formula & case & theory & remark & ΔE_f w.r.t. 0.25 BaTiO3 + 0.75 YAlO3 (both perovskite) [meV per formula unit] \\
\hline
perovskite BaTiO3 with 6 Y for Ba and 6 Al for Ti in 8 formula units & one quasi-random cell, stress-free & r²SCAN+rVV10 & not checked against measurements & 329.6 \\